Simulation summary

1. spiroffite (Mn₂Te₃O₈), (110) slab: r2SCAN+U ionization potential 5.40 eV
2. Cu2O(SO4) (space group C2/m), (10-1) surface: r2SCAN+U ionization potential 7.55 eV
3. Pb₃O₄(110) (space group Pbam, #55): r²SCAN ionization potential 5.51 eV
4. BaAl₂Te₂Se₂(011) (space group Cccm, #66): r2SCAN+rVV10 ionization potential 5.90 eV
5. Ba₂GeSe₄(101̄) (space group P2₁/m, #11): r2SCAN+rVV10 ionization potential 4.30 eV
6. SrMn₂As₂(001) (space group I4/mmm, #139): r²SCAN ionization potential 1.81 eV
7. CdC₄HO₄N₃·2H₂O(100) (space group P2₁/c, #14): r2SCAN+rVV10 ionization potential 6.71 eV
8. Bi₂In₃GaS₉(101) (space group P2₁/m, #11): r2SCAN+rVV10 ionization potential 5.34 eV
9. AgGaTeSe(010) (space group Cc, #9): r2SCAN+rVV10 ionization potential 5.61 eV
10. Ruddlesden-Popper Ba₂ZrO₄(001): r2SCAN+rVV10 ionization potential 3.97 eV
11. KSbTeO₆(0001) (space group P6̄c2, #188): r2SCAN+rVV10 ionization potential 5.86 eV
12. antiperovskite Ca₃BiN(110): r²SCAN ionization potential 1.99 eV